DFT results

| crystal | space group | case | experiment | theory | result |
|---|---|---|---|---|---|
| Sr2In2S3 | I213 | - | - | r2SCAN+rVV10 | density 4.45 g/cc; formation energy with respect to competing phases 146 meV per atom; cohesive energy per atom 4.11 eV per atom |
| Li4ZnGe2Te3S4 | C2 | - | - | r2SCAN+rVV10 | density 3.79 g/cc; formation energy with respect to competing phases 61 meV per atom; cohesive energy per atom 3.37 eV per atom |
| strontium niobium oxide (Sr7Nb2O12) | R32, no. 155 | - | - | DFT (r2SCAN) | density 5.05 g/cc; formation energy with respect to competing phases 10 meV per atom; cohesive energy per atom 5.94 eV per atom |
| Nb4Hf4CsSi8Sb4Te4 | Cmmm, no. 65 | - | - | r2SCAN+rVV10 | density 7.25 g/cc; formation energy with respect to competing phases 24 meV per atom; cohesive energy per atom 5.26 eV per atom; electronic DOS g(EF) 0.20 per eV per atom |
| Hf2Ba4C2O7 | P4/nmm, no. 129 | - | - | DFT (r2SCAN) | density 6.49 g/cc; formation energy with respect to competing phases 54 meV per atom; cohesive energy per atom 6.53 eV per atom |
| In2C3N6 | R-3c, no. 167 | - | - | DFT (r2SCAN) | density 3.75 g/cc; formation energy with respect to competing phases -2 meV per atom; cohesive energy per atom 5.16 eV per atom |
| vanadium rhenium boride (VRe4B3) | I4/mcm, no. 140 | - | - | DFT (PBEsol) | density 15.97 g/cc; formation energy with respect to competing phases 131 meV per atom; electronic DOS g(EF) 0.58 per eV per atom |
| zeta-Fe2N-type W2C | - | - | W2C (hexagonal close-packed, P63/mmc): density = 17.2 g/cm³ (given as specific gravity); W2C (hexagonal): cohesive energy = 8.44 eV per atom (atomization energy from thermochemical data at 298 K) | DFT (r2SCAN) | density 16.89 g/cc; formation energy with respect to competing phases 110 meV per atom; cohesive energy per atom 7.86 eV per atom; electronic DOS g(EF) 0.45 per eV per atom |
| rubidium rhenium oxide (RbReO4) | Pnma, no. 62 | - | RbReO4 (H0_4, I41/a): density = 4.99 g/cm³ | r2SCAN+rVV10 | density 5.15 g/cc; formation energy with respect to competing phases 23 meV per atom; cohesive energy per atom 5.41 eV per atom |
| Zn4La8CsSi3AsO9 | P2_1/m, no. 11 | - | - | DFT (r2SCAN) | density 5.83 g/cc; formation energy with respect to competing phases 36 meV per atom; cohesive energy per atom 5.46 eV per atom |
| VSn2LiRb4O7 | R3m, no. 160 | - | - | r2SCAN+rVV10 | density 3.96 g/cc; formation energy with respect to competing phases 56 meV per atom; cohesive energy per atom 4.47 eV per atom |
| Ti-Ta-Re-Pd compound Ti3Ta2Re4Pd | P4/mmm, no. 123 | - | - | DFT (r2SCAN) | density 14.46 g/cc; formation energy with respect to competing phases 35 meV per atom; cohesive energy per atom 6.93 eV per atom; electronic DOS g(EF) 0.38 per eV per atom |
| Al2Fe3MnWV | R3m, no. 160 | - | - | DFT (r2SCAN) | density 8.97 g/cc; formation energy with respect to competing phases 73 meV per atom; cohesive energy per atom 4.80 eV per atom |
| YTi31C32 | Pm-3m | - | - | DFT (r2SCAN) | density 4.93 g/cc; formation energy with respect to competing phases 38 meV per atom; cohesive energy per atom 7.07 eV per atom; electronic DOS g(EF) 0.12 per eV per atom |
| Ca8Gd15AuO32 | C2/m | - | - | DFT (r2SCAN) | density 6.14 g/cc; formation energy with respect to competing phases 98 meV per atom; cohesive energy per atom 6.39 eV per atom |
| sodium titanium oxide (NaTi6O12) | C2/m, no. 12 | - | - | DFT (r2SCAN) | density 3.66 g/cc; formation energy with respect to competing phases 7 meV per atom; cohesive energy per atom 6.55 eV per atom; electronic DOS g(EF) 0.35 per eV per atom |
| Li5TiN3 | Pmm2 | no spin | Li5TiN3 (cubic, Ia-3): density = 2.42 g/cm³ (X-ray) | DFT (r2SCAN) | density 2.37 g/cc; cohesive energy per atom 3.88 eV per atom |
| tI32-BaGe3 | - | - | - | r2SCAN+rVV10 | density 6.10 g/cc; formation energy with respect to competing phases 115 meV per atom; cohesive energy per atom 3.97 eV per atom; electronic DOS g(EF) 0.38 per eV per atom |
| strontium calcium fluoride (Sr2CaF6) | P-3m1, no. 164 | - | - | r2SCAN+rVV10 | density 4.03 g/cc; formation energy with respect to competing phases 12 meV per atom; cohesive energy per atom 5.54 eV per atom |
| barium rhodium silicide (BaRhSi) | P4/nmm, no. 129 | - | - | DFT (r2SCAN) | density 5.27 g/cc; formation energy with respect to competing phases -54 meV per atom; cohesive energy per atom 4.90 eV per atom; electronic DOS g(EF) 0.43 per eV per atom |
| Na4SiO4 | P-42_1c, no. 114 | - | Na4SiO4 (β (low temperature)): density = 2.58 g/cm³ | DFT (r2SCAN) | density 2.78 g/cc; formation energy with respect to competing phases 50 meV per atom; cohesive energy per atom 4.49 eV per atom |
| Pt-Zn-Sn compound PtZnSn | F-43m, no. 216 | - | - | DFT (r2SCAN) | density 10.75 g/cc; formation energy with respect to competing phases 8 meV per atom; cohesive energy per atom 3.96 eV per atom; electronic DOS g(EF) 0.36 per eV per atom |
| Mg2O2Cl2 | P-3m1, no. 164 | - | - | r2SCAN+rVV10 | density 2.72 g/cc; formation energy with respect to competing phases 172 meV per atom; cohesive energy per atom 3.94 eV per atom |
| tantalum tungsten carbide (Ta2WC3) | Pnma, no. 62 | - | - | DFT (r2SCAN) | density 14.79 g/cc; formation energy with respect to competing phases 57 meV per atom; cohesive energy per atom 8.25 eV per atom; electronic DOS g(EF) 0.13 per eV per atom |
| sodium barium oxide (Na2Ba4O5) | P-3m1, no. 164 | - | - | r2SCAN+rVV10 | density 5.36 g/cc; formation energy with respect to competing phases 3 meV per atom; cohesive energy per atom 4.74 eV per atom |
| gadolinium ruthenium oxide (Gd2Ru2O7) | Fd-3m, no. 227 | - | - | DFT (r2SCAN) | density 7.79 g/cc; formation energy with respect to competing phases -14 meV per atom; cohesive energy per atom 6.08 eV per atom |
| Ag3Mg2AsO6 | C2/m | - | - | DFT (r2SCAN) | density 6.24 g/cc; formation energy with respect to competing phases -31 meV per atom; cohesive energy per atom 4.21 eV per atom |
| Na3C4H | Pmma, no. 51 | - | - | r2SCAN+rVV10 | density 1.52 g/cc; formation energy with respect to competing phases 109 meV per atom; cohesive energy per atom 4.54 eV per atom |
| copper beryllium silicide (Cu3Be8Si) | R3m, no. 160 | - | - | DFT (r2SCAN) | density 4.49 g/cc; cohesive energy per atom 3.93 eV per atom; electronic DOS g(EF) 0.209 per eV per atom |
| barium nickel oxide (BaNiO2) | I-42d, no. 122 | - | - | r2SCAN+U | density 6.16 g/cc |
| Sc-Tc-Ga compound Sc2Tc3Ga | P6_3/mmc, no. 194 | - | - | DFT (PBEsol) | density 7.67 g/cc; electronic DOS g(EF) 0.64 per eV per atom |
| Pr2Si2S7 | P2_1/c, no. 14 | - | - | DFT (r2SCAN) | density 3.43 g/cc; formation energy with respect to competing phases 64 meV per atom |